First-principles data

* Al1 Ga3 Mo1 in R-3m, #166: r2SCAN density 5.53 g/cm³, energy above competing phases 62 meV/atom, cohesive energy 3.70 eV/atom, states at Fermi level 0.03 per eV per atom
* Ca1 Hf2 N4 Y1 in R-3m, #166: r2SCAN density 8.70 g/cm³, cohesive energy 6.67 eV/atom, states at Fermi level 0.147 per eV per atom
* Ba3PdV4(PO4)8 in P1: HSE06 density 3.67 g/cm³, energy above competing phases 19 meV/atom
* Ir2 Mn1 in Cmcm, #63: r2SCAN density 17.58 g/cm³, energy above competing phases 109 meV/atom, cohesive energy 6.04 eV/atom, states at Fermi level 0.95 per eV per atom
* Mo3 Na2 Te4 in P-1, #2: r2SCAN density 6.01 g/cm³, energy above competing phases 54 meV/atom, cohesive energy 3.67 eV/atom
* Ni8Zn3GeSi12 in F-43m: r2SCAN density 5.61 g/cm³, energy above competing phases 31 meV/atom, cohesive energy 4.56 eV/atom, states at Fermi level 0.23 per eV per atom
* Ag1 S6 Ta3 in P321, #150: r2SCAN+rVV10 density 6.85 g/cm³, energy above competing phases 17 meV/atom, cohesive energy 5.75 eV/atom, states at Fermi level 0.43 per eV per atom
* Ir1 La1 O6 Rb3 in C2, #5: r2SCAN density 5.72 g/cm³, energy above competing phases 155 meV/atom, cohesive energy 4.47 eV/atom